DFT results

PBE+D3(BJ) run on ordered Cd0.5Hg0.5Se (P-4m2), -0.5% biaxial strain in the (001) plane finished: volume = 29.1 Å³/atom